Simulation summary

## VWN2 (space group Imm2)
PET-OMat-S (machine-learned potential) results
E_f: -0.8 eV atom⁻¹

## WMo3 (space group P4/mmm)
PET-OMat-S (machine-learned potential) results
E_f: 0.0 eV atom⁻¹

## LiCu2P2 (space group I4/mmm)
rev-vdW-DF2 results
E_f: -0.3 eV atom⁻¹

## AsAlNSb (space group R3m)
PBE results
E_f: 0.4 eV atom⁻¹

## Ge₂Sn (space group I4₁/amd)
PBEsol results
E_f: 0.0 eV atom⁻¹

## Ga₂BP₃ (space group P3m1)
r²SCAN results
E_f: -0.3 eV atom⁻¹

## ZrTa₂C₃ (space group I4/mmm)
PBEsol results
E_f: -0.8 eV atom⁻¹

## GaAlSb2 (space group C222)
PBEsol results
E_f: 0.0 eV atom⁻¹

## TaRuRhAl (space group P4mm)
rSCAN results
remark: doubtful: it includes the strain energy of another functional's geometry
E_f: -0.7 eV atom⁻¹

## c-BN
r2SCAN+rVV10 results
remark: doubtful: it includes the strain energy of another functional's geometry
E_f: -1.4 eV atom⁻¹
expt.: formation enthalpy = -266.8 kJ/mol (cubic (c-BN), 298 K, fluorine combustion calorimetry)

## NiCuGa (space group P3m1)
r²SCAN results
E_f: 0.0 eV atom⁻¹

## W2IrPt (space group Pmm2)
PBE results
E_f: -0.3 eV atom⁻¹

## NaPCO (space group R3m)
LAK results
E_f: -0.6 eV atom⁻¹

## KAg₃Br₄ (space group Pm3̄m)
PBEsol results
E_f: -0.7 eV atom⁻¹

## CuAlSe₂ (space group R3̄m)
PBEsol results
E_f: -0.5 eV atom⁻¹

## Li₃Si (space group Pm3̄m)
PBEsol results
E_f: -0.1 eV atom⁻¹

## Ta₃InC (space group Pm3̄m)
PBEsol results
E_f: 0.0 eV atom⁻¹

## TaHfC₂ (space group P3̄m1)
PET-OMAD-S (machine-learned potential) results
E_f: -0.4 eV atom⁻¹

## HfMoCP (space group P3m1)
r²SCAN results
E_f: -0.5 eV atom⁻¹

## zircon LuVO₄
WC results
remark: doubtful: it includes the strain energy of another functional's geometry
E_f: -3.1 eV atom⁻¹

## ScAlAs₂ (space group P4̄m2)
PET-MAD-S 1.6 (machine-learned potential) results
E_f: -0.8 eV atom⁻¹

## half-Heusler LuNiSb
PET-OMat-S (machine-learned potential) results
E_f: -0.9 eV atom⁻¹

## Ru₃OsAl₈ (space group Immm)
PBEsol results
E_f: -0.6 eV atom⁻¹

## TiS₂ (space group Pbcn)
MACE-MPA-0 (machine-learned potential) results
E_f: -1.2 eV atom⁻¹
expt.: TiS2 (hexagonal, P-3m1): formation enthalpy = -407.1 kJ/mol (298 K)

## TiNb₂CN₂ (space group I4/mmm)
LDA results
remark: doubtful: it includes the strain energy of another functional's geometry
E_f: -1.5 eV atom⁻¹

## ZrTaCu₂ (space group P6̄m2)
PBEsol results
E_f: 0.2 eV atom⁻¹

## TiNbC (space group R3m)
optB88-vdW results
remark: doubtful: it includes the strain energy of another functional's geometry
E_f: -0.6 eV atom⁻¹

## ordered AlSb₀.₅P₀.₅ (space group P3m1)
PBEsol results
E_f: -0.3 eV atom⁻¹

## Li₂ZnGe (space group F4̄3m)
PBEsol results
E_f: -0.3 eV atom⁻¹

## ordered Mg₀.₅Zn₀.₅Se (space group R3̄m)
SevenNet-l3i5 (machine-learned potential) results
E_f: -0.8 eV atom⁻¹

## Ti₂In (space group I4/mmm)
PET-OMAD-S (machine-learned potential) results
E_f: -0.2 eV atom⁻¹

## ordered Nb₀.₅Ta₀.₅W (space group Cmm2)
PBEsol results
E_f: 0.0 eV atom⁻¹